DFT results

MnAu2Ag (I-4m2), (100) surface, 6.0 Å film by HSE06 (remark: doubtful) → spin polarisation near the Fermi level -13.16 %
tetragonal BaNiRuGe2 (I-4m2, no. 119) by LDA → density of states within about 0.2 eV of the Fermi level 0.341 states/eV per atom
triclinic Nb3VO10 (P1, no. 1) by r2SCAN → energy of formation -2.82 eV per atom
tetragonal AuSn5Sb4 (I4/mmm, no. 139), (100) facet, 6.4 Å slab by HSE06 (remark: doubtful: it includes the strain energy of another functional's geometry) → surface energy 0.47 J/m²